{"compound": "Na8ZrO6", "space_group": "#148", "method": "DFT (r2SCAN)", "magnetization M [μB/atom]": 0.00}
{"compound": "HfNb5C6", "space_group": "#12", "method": "DFT (r2SCAN)", "magnetization M [μB/atom]": 0.00}
{"compound": "BaNi4TlAs4", "space_group": "#65", "method": "DFT (r2SCAN)", "magnetization M [μB/atom]": 0.00}
{"compound": "YCuTe2", "space_group": "#12", "method": "r2SCAN+rVV10", "magnetization M [μB/atom]": 0.00}
{"compound": "NdPa2O6", "space_group": "#71", "method": "hybrid DFT (HSE06)", "remark": "4f moments left out", "magnetization M [μB/atom]": 0.00}
{"compound": "SrSnGeO5", "space_group": "#15", "method": "DFT (r2SCAN)", "magnetization M [μB/atom]": 0.00}
{"compound": "Ca2Pt3O8", "space_group": "#166", "method": "hybrid DFT (HSE06)", "magnetization M [μB/atom]": 0.00}
{"compound": "KDyS2", "space_group": "#166", "method": "r2SCAN+rVV10", "remark": "4f moments left out", "magnetization M [μB/atom]": 0.00}
{"compound": "Bi6IrO12", "space_group": "R-3", "method": "DFT (r2SCAN)", "magnetization M [μB/atom]": 0.00}
{"compound": "Li3Mg5GeSb3", "space_group": "#160", "method": "DFT (r2SCAN)", "magnetization M [μB/atom]": 0.00}
{"compound": "TaIr3Al2", "space_group": "#123", "method": "DFT (r2SCAN)", "magnetization M [μB/atom]": 0.00}
{"compound": "Ag2ZrTeO6", "space_group": "#146", "method": "hybrid DFT (HSE06)", "magnetization M [μB/atom]": 0.00}
{"compound": "In2(N2H6)F8·2H2O", "space_group": "P-1", "method": "r2SCAN+rVV10", "magnetization M [μB/atom]": 0.00}
{"compound": "Zr2AlGe", "space_group": "Amm2", "method": "DFT (r2SCAN)", "magnetization M [μB/atom]": 0.00}
{"compound": "AgCd2GaS4", "space_group": "Pmn21", "method": "r2SCANh", "magnetization M [μB/atom]": 0.00}
{"compound": "CdSnF6", "space_group": "#148", "method": "r2SCAN+rVV10", "magnetization M [μB/atom]": 0.00}
{"compound": "LuNiO3", "space_group": "P21/c", "method": "r2SCAN+U", "magnetization M [μB/atom]": 0.20}
{"compound": "Zr5MoN6", "space_group": "#12", "method": "DFT (r2SCAN)", "magnetization M [μB/atom]": 0.00}
{"compound": "ScMoO4", "space_group": "#2", "method": "DFT (r2SCAN)", "magnetization M [μB/atom]": 0.00}
{"compound": "Cs2SiF6", "space_group": "#225", "method": "r2SCAN+rVV10", "magnetization M [μB/atom]": 0.00}
{"compound": "Nb15VN20", "space_group": "Cm", "method": "DFT (LDA)", "magnetization M [μB/atom]": 0.00}
{"compound": "AgIn31Sn16S16", "space_group": "P2", "method": "r2SCAN+rVV10", "magnetization M [μB/atom]": 0.00}
{"compound": "Ga7VMo8O32", "space_group": "#42", "method": "r2SCAN+U", "remark": "the magnetic order is undecided", "magnetization M [μB/atom]": 0.08}
{"compound": "HfTaAs", "space_group": "#62", "method": "DFT (r2SCAN)", "magnetization M [μB/atom]": 0.00}